Calculated properties

According to r²SCAN, LuPd2Si (Pnma) (r2SCAN structure, axes c < b < a) has a ballistic conductance per area (across the (111) plane) of 0.251 ×10¹⁵ S/m².
At the LAK level, filled skutterudite Os4LaP12 (after r2SCAN structural relaxation) shows a ballistic conductance per area (across the (001) plane) of 0.169 ×10¹⁵ S/m², a ballistic conductance per area (across the (110) plane) of 0.175 ×10¹⁵ S/m² and a ballistic conductance per area (across the (111) plane) of 0.180 ×10¹⁵ S/m².
According to HSE, beta-ZrSi (Cmcm) (r2SCAN structure, axes c < a < b) has a ballistic conductance per area (across the (001) plane) of 0.339 ×10¹⁵ S/m², a ballistic conductance per area (across the (100) plane) of 0.299 ×10¹⁵ S/m², a ballistic conductance per area (across the (010) plane) of 0.292 ×10¹⁵ S/m², a ballistic conductance per area (across the (110) plane) of 0.304 ×10¹⁵ S/m², a ballistic conductance per area (across the (101) plane) of 0.299 ×10¹⁵ S/m² and a ballistic conductance per area (across the (011) plane) of 0.341 ×10¹⁵ S/m².
According to r2SCAN+SOC, tetragonal PtSrGe3 (I4mm, no. 107) (after r2SCAN structural relaxation) has a ballistic conductance per area (across the (001) plane) of 0.349 ×10¹⁵ S/m², a ballistic conductance per area (across the (100) plane) of 0.418 ×10¹⁵ S/m², a ballistic conductance per area (across the (110) plane) of 0.402 ×10¹⁵ S/m², a ballistic conductance per area (across the (101) plane) of 0.413 ×10¹⁵ S/m² and a ballistic conductance per area (across the (111) plane) of 0.402 ×10¹⁵ S/m².
At the LAK level, C40 TaSi2 (P6222) (remark: not checked against measurements) shows a ballistic conductance per area (across the (0001) plane) of 0.339 ×10¹⁵ S/m², a ballistic conductance per area (across the (10-10) plane) of 0.366 ×10¹⁵ S/m², a ballistic conductance per area (across the (11-20) plane) of 0.385 ×10¹⁵ S/m², a ballistic conductance per area (across the (10-11) plane) of 0.391 ×10¹⁵ S/m² and a ballistic conductance per area (mean over all planes) of 0.384 ×10¹⁵ S/m².
At the LAK level, CaRh2Ge2 (I4/mmm) (remark: not checked against measurements) shows a ballistic conductance per area (across the (001) plane) of 0.487 ×10¹⁵ S/m², a ballistic conductance per area (across the (100) plane) of 0.368 ×10¹⁵ S/m², a ballistic conductance per area (across the (110) plane) of 0.368 ×10¹⁵ S/m², a ballistic conductance per area (across the (101) plane) of 0.392 ×10¹⁵ S/m², a ballistic conductance per area (across the (111) plane) of 0.376 ×10¹⁵ S/m² and a ballistic conductance per area (mean over all planes) of 0.408 ×10¹⁵ S/m².
At the GGA-PBEsol level, orthorhombic Ga8Ag3Y3 (Immm, no. 71) (relaxed using the r2SCAN functional, a the shortest axis and c the longest) shows a ballistic conductance per area (across the (001) plane) of 0.239 ×10¹⁵ S/m², a ballistic conductance per area (across the (100) plane) of 0.255 ×10¹⁵ S/m², a ballistic conductance per area (across the (010) plane) of 0.174 ×10¹⁵ S/m², a ballistic conductance per area (across the (110) plane) of 0.247 ×10¹⁵ S/m², a ballistic conductance per area (across the (101) plane) of 0.252 ×10¹⁵ S/m² and a ballistic conductance per area (across the (011) plane) of 0.213 ×10¹⁵ S/m².
At the LAK level, hexagonal SnAuLi (P6_3/mmc, no. 194) (after r2SCAN structural relaxation) shows a ballistic conductance per area (across the (0001) plane) of 0.625 ×10¹⁵ S/m², a ballistic conductance per area (across the (10-10) plane) of 0.485 ×10¹⁵ S/m², a ballistic conductance per area (across the (11-20) plane) of 0.485 ×10¹⁵ S/m² and a ballistic conductance per area (across the (10-11) plane) of 0.574 ×10¹⁵ S/m².
According to HSE, orthorhombic NbPSe (Immm, no. 71) (relaxed using the r2SCAN functional, a the shortest axis and c the longest) has a ballistic conductance per area (across the (001) plane) of 0.157 ×10¹⁵ S/m², a ballistic conductance per area (across the (100) plane) of 0.269 ×10¹⁵ S/m², a ballistic conductance per area (across the (010) plane) of 0.284 ×10¹⁵ S/m², a ballistic conductance per area (across the (110) plane) of 0.286 ×10¹⁵ S/m², a ballistic conductance per area (across the (101) plane) of 0.262 ×10¹⁵ S/m² and a ballistic conductance per area (across the (011) plane) of 0.272 ×10¹⁵ S/m².
At the LAK level, cubic HgSr (Pm-3m, no. 221) (after r2SCAN structural relaxation) shows a ballistic conductance per area (across the (001) plane) of 0.497 ×10¹⁵ S/m², a ballistic conductance per area (across the (110) plane) of 0.556 ×10¹⁵ S/m² and a ballistic conductance per area (across the (111) plane) of 0.589 ×10¹⁵ S/m².
At the GGA-PBEsol level, cubic SnNi4Sc (F-43m, no. 216) (after r2SCAN structural relaxation) shows a ballistic conductance per area (across the (001) plane) of 0.478 ×10¹⁵ S/m², a ballistic conductance per area (across the (110) plane) of 0.506 ×10¹⁵ S/m² and a ballistic conductance per area (across the (111) plane) of 0.513 ×10¹⁵ S/m².
At the r2SCAN+SOC level, orthorhombic RhNb (Pmma, no. 51) (relaxed using the r2SCAN functional, b the shortest axis and a the longest) shows a ballistic conductance per area (across the (111) plane) of 1.02 ×10¹⁵ S/m².
At the GGA-PBEsol level, hexagonal RuZrSi (P-62m, no. 189) (after r2SCAN structural relaxation) shows a ballistic conductance per area (across the (0001) plane) of 0.800 ×10¹⁵ S/m², a ballistic conductance per area (across the (10-10) plane) of 0.233 ×10¹⁵ S/m², a ballistic conductance per area (across the (11-20) plane) of 0.230 ×10¹⁵ S/m² and a ballistic conductance per area (across the (10-11) plane) of 0.711 ×10¹⁵ S/m².
At the GGA-PBEsol level, D019 YAl3 (P6_3/mmc, no. 194) (remark: not checked against measurements) shows a ballistic conductance per area (across the (0001) plane) of 0.579 ×10¹⁵ S/m², a ballistic conductance per area (across the (10-10) plane) of 0.349 ×10¹⁵ S/m², a ballistic conductance per area (across the (11-20) plane) of 0.359 ×10¹⁵ S/m², a ballistic conductance per area (across the (10-11) plane) of 0.507 ×10¹⁵ S/m² and a ballistic conductance per area (mean over all planes) of 0.447 ×10¹⁵ S/m².
According to LAK, cubic Al2PdLi (Fm-3m, no. 225) (after r2SCAN structural relaxation) has a ballistic conductance per area (across the (001) plane) of 0.664 ×10¹⁵ S/m², a ballistic conductance per area (across the (110) plane) of 0.678 ×10¹⁵ S/m² and a ballistic conductance per area (across the (111) plane) of 0.723 ×10¹⁵ S/m².
According to GGA-PBEsol, tetragonal AgHf2 (I4/mmm, no. 139) (after r2SCAN structural relaxation) has a ballistic conductance per area (across the (001) plane) of 0.379 ×10¹⁵ S/m², a ballistic conductance per area (across the (100) plane) of 0.390 ×10¹⁵ S/m², a ballistic conductance per area (across the (110) plane) of 0.371 ×10¹⁵ S/m², a ballistic conductance per area (across the (101) plane) of 0.385 ×10¹⁵ S/m² and a ballistic conductance per area (across the (111) plane) of 0.377 ×10¹⁵ S/m².
According to r²SCAN, T′-La2PdO4 (I4/mmm) (r2SCAN structure) (remark: it has a gap, or nearly one, in some functional, so may be no metal) has a ballistic conductance per area (across the (001) plane) of 0.00848 ×10¹⁵ S/m², a ballistic conductance per area (across the (100) plane) of 0.206 ×10¹⁵ S/m², a ballistic conductance per area (across the (110) plane) of 0.219 ×10¹⁵ S/m², a ballistic conductance per area (across the (101) plane) of 0.196 ×10¹⁵ S/m² and a ballistic conductance per area (across the (111) plane) of 0.214 ×10¹⁵ S/m².
At the r2SCAN+SOC level, orthorhombic RuTiSi (Pnma, no. 62) (r2SCAN-relaxed structure, b < a < c) shows a ballistic conductance per area (across the (001) plane) of 0.124 ×10¹⁵ S/m², a ballistic conductance per area (across the (100) plane) of 0.101 ×10¹⁵ S/m², a ballistic conductance per area (across the (010) plane) of 0.126 ×10¹⁵ S/m², a ballistic conductance per area (across the (110) plane) of 0.120 ×10¹⁵ S/m², a ballistic conductance per area (across the (101) plane) of 0.114 ×10¹⁵ S/m² and a ballistic conductance per area (across the (011) plane) of 0.131 ×10¹⁵ S/m².
According to r2SCAN+SOC, orthorhombic BiAg2O3 (Pnna, no. 52) (relaxed using the r2SCAN functional, a the shortest axis and c the longest) (remark: its Fermi surface is small, so slight doping could change this greatly) has a ballistic conductance per area (across the (001) plane) of 0.0220 ×10¹⁵ S/m², a ballistic conductance per area (across the (100) plane) of 0.0266 ×10¹⁵ S/m², a ballistic conductance per area (across the (010) plane) of 0.0568 ×10¹⁵ S/m², a ballistic conductance per area (across the (110) plane) of 0.0416 ×10¹⁵ S/m², a ballistic conductance per area (across the (101) plane) of 0.0276 ×10¹⁵ S/m² and a ballistic conductance per area (across the (011) plane) of 0.0495 ×10¹⁵ S/m².
At the r2SCAN+SOC level, orthorhombic Bi5ZnK6 (Pmmn, no. 59) (r2SCAN-relaxed structure, a < c < b) (remark: without dispersion, so weakly bound layers or chains may lie too far apart; its Fermi surface is small, so slight doping could change this greatly) shows a ballistic conductance per area (across the (001) plane) of 0.00584 ×10¹⁵ S/m², a ballistic conductance per area (across the (100) plane) of 0.0895 ×10¹⁵ S/m², a ballistic conductance per area (across the (010) plane) of 0.00691 ×10¹⁵ S/m², a ballistic conductance per area (across the (110) plane) of 0.0843 ×10¹⁵ S/m², a ballistic conductance per area (across the (101) plane) of 0.0808 ×10¹⁵ S/m² and a ballistic conductance per area (across the (011) plane) of 0.00630 ×10¹⁵ S/m².
At the GGA-PBEsol level, β-MoGe2 (after r2SCAN structural relaxation) shows a ballistic conductance per area (across the (001) plane) of 0.230 ×10¹⁵ S/m², a ballistic conductance per area (across the (100) plane) of 0.154 ×10¹⁵ S/m², a ballistic conductance per area (across the (110) plane) of 0.150 ×10¹⁵ S/m², a ballistic conductance per area (across the (101) plane) of 0.183 ×10¹⁵ S/m² and a ballistic conductance per area (across the (111) plane) of 0.169 ×10¹⁵ S/m².
At the r²SCAN level, ScNiGe (Pnma) (r2SCAN structure, axes b < a < c) shows a ballistic conductance per area (across the (001) plane) of 0.304 ×10¹⁵ S/m², a ballistic conductance per area (across the (100) plane) of 0.405 ×10¹⁵ S/m², a ballistic conductance per area (across the (010) plane) of 0.612 ×10¹⁵ S/m², a ballistic conductance per area (across the (110) plane) of 0.551 ×10¹⁵ S/m², a ballistic conductance per area (across the (101) plane) of 0.374 ×10¹⁵ S/m² and a ballistic conductance per area (across the (011) plane) of 0.556 ×10¹⁵ S/m².
At the HSE level, potassium-intercalated graphite (KC8) (relaxed using the r2SCAN functional, a the shortest axis and c the longest) shows a ballistic conductance per area (across the (001) plane) of 0.0687 ×10¹⁵ S/m², a ballistic conductance per area (across the (100) plane) of 0.466 ×10¹⁵ S/m², a ballistic conductance per area (across the (010) plane) of 0.447 ×10¹⁵ S/m², a ballistic conductance per area (across the (110) plane) of 0.446 ×10¹⁵ S/m², a ballistic conductance per area (across the (101) plane) of 0.455 ×10¹⁵ S/m² and a ballistic conductance per area (across the (011) plane) of 0.416 ×10¹⁵ S/m².
According to r²SCAN, ZrPtGa (P-62c) (r2SCAN structure) has a ballistic conductance per area (across the (0001) plane) of 0.316 ×10¹⁵ S/m², a ballistic conductance per area (across the (10-10) plane) of 0.120 ×10¹⁵ S/m², a ballistic conductance per area (across the (11-20) plane) of 0.123 ×10¹⁵ S/m² and a ballistic conductance per area (across the (10-11) plane) of 0.219 ×10¹⁵ S/m².